First-principles data

Within PBEsol, YAuSi (P-6m2) is found to have a lowest ω_opt(Γ) (< 0 if imaginary) of 87.26 cm⁻¹. Within HSE06+D3(BJ), TlHgF6 (P-1, no. 2) is found to have an enthalpy of formation of -1.37 eV/atom.